crystal  symmetry  case  functional  density of states within about 0.4 eV of the Fermi level [states/eV per atom]  energy relative to the unstrained cell [meV/atom]  uniaxial stress, positive in tension [GPa]
monoclinic Y4Hf2As5P  No. 8  uniaxially strained by +2.4% along [010]  r2SCAN  0.270  5.708  3.411